Simulation summary

- SiGe (R-3m), +1% biaxial strain in the (0001) plane: SevenNet-l3i5 (machine-learned potential) lowest optical phonon at the zone centre (negative if imaginary) 105.8 cm⁻¹
- Ag<sub>2</sub>Se (Fm-3m): PET-OMAD-S (machine-learned potential) lowest optical phonon at the zone centre (negative if imaginary) 74.53 cm⁻¹
- GaAlPAs (Pmm2), -2.4% uniaxial strain along [010], other dimensions held: DFT-PBEsol lowest optical phonon at the zone centre (negative if imaginary) 90.72 cm⁻¹
- hcp Al (P63/mmc): DFT-PBE lowest optical phonon at the zone centre (negative if imaginary) 134.6 cm⁻¹
- MoSnS<sub>4</sub> (P-6m2), under biaxial strain of +2% in the (0001) plane: DFT (LDA) lowest optical phonon at the zone centre (negative if imaginary) -38.04 cm⁻¹
- LaCd<sub>2</sub>SbO<sub>6</sub> (R-3): DFT-PBEsol lowest optical phonon at the zone centre (negative if imaginary) 70.11 cm⁻¹, mean electronic relative permittivity 4.692, long-wavelength refractive index (mean over directions) 2.166
- Te-I: PET-OMAD-S (machine-learned potential) lowest optical phonon at the zone centre (negative if imaginary) 79.53 cm⁻¹
- Ga<sub>2</sub>CS (R3m): DFT-PBE lowest optical phonon at the zone centre (negative if imaginary) 101.3 cm⁻¹